Simulation summary

Task: estimate the r²SCAN+rVV10 result for HfO2 (polar orthorhombic Pca2₁) doped with Gd on 6.25% of the cation sublattice and charge-balanced by vacancies on 1.56% of O sites ((111) film at -3% biaxial strain, one quasi-random Hf30Gd2O63 cell, uniform polarization reversal with oxygen crossing the cation planes, through Pbcm) (remark: this method missed its lab check; real films switch at far lower fields).
Answer: intrinsic coercive field from the maximum slope of the switching path, forward 14.9 MV/cm and intrinsic coercive field from the maximum slope of the switching path, backward 14.9 MV/cm

Q: What does r²SCAN + Boltzmann transport give for orthorhombic Nb3B4 (niobium boride) (Immm) (remark: this method missed its lab check)?
A: The a-axis electron mean free path at 295 K, ρλ/ρ_ph is 11.2 nm, the b-axis electron mean free path at 295 K, ρλ/ρ_ph is 10.5 nm, the electron mean free path in the c direction at 295 K, as the ρλ product over the electron-phonon resistivity is 11.1 nm, the current-weighted electron mean free path along the a axis at 295 K is 11.9 nm, the current-weighted average electronic mean free path in the b direction at 295 K is 11.4 nm and the current-weighted average electronic mean free path in the c direction at 295 K is 11.8 nm.

Task: estimate the r²SCAN molecular dynamics result for one impact of a neutral 75 eV Ar atom on initially clean buckled-dimer Si(100)-p(2×2) with 13.5 F atoms added per nm² (incident along the normal, aimed at a point 0.1 Å from the middle of the widest gap between the top atoms, on a line that passes 1.44 Å from F 0.5 Å below the top and 0.89 Å from Si 3.5 Å below the top, slab at 0 K, depths below the host's highest atom, negative above it) (remark: the slab is thin for this impact; one trajectory, not a mean).
Answer: projectile depth d(t = 0.7 fs) -3.00 Å, projectile depth d(t = 4.1 fs) -2.35 Å, projectile depth d(t = 7.5 fs) -1.70 Å, projectile depth d(t = 10.9 fs) -1.05 Å, projectile depth d(t = 14.4 fs) -0.41 Å and projectile depth d(t = 17.9 fs) 0.23 Å

Task: estimate the HSE06 result for a missing O atom with added N near the SiO2/Si(001) interface (model 2) (0.8 Å into the Si from interface 1) (remark: one site in one model; its depth differs with its charge).
Answer: spin-only total magnetic moment of the supercell, charge state 0 1 μB, minimum bond length at the N atom (N–Si bond), charge state 0 1.727 Å, partial charge of the nitrogen atom from intrinsic atomic orbitals, charge state 0 -1.06 e and largest local magnetic moment by Hirshfeld analysis, on Si, charge state 0 0.49 μB